Compound	Case	Functional	Transition level above valence band (+1/0) [eV]	Transition level below conduction band (+1/0) [eV]
low quartz (silica)	Se replacing O, net spin moment: 1 μB for charge +1, 0 μB for charge 0	DFT-HSE06	2.12	5.70